Ga2InSb3 (Imm2), (010) surface, 6.7 Å thick layer
functional: DFT-PBE
electron affinity χ: 4.49 eV

matlockite-type BiOI, free-standing 2D crystal, 1L nanosheet
functional: DFT (LDA)
calculated minimum direct band gap: 1.821 eV
observed: bulk BiOI (P4/nmm): smallest direct gap 1.94 eV (298 K, optical absorption)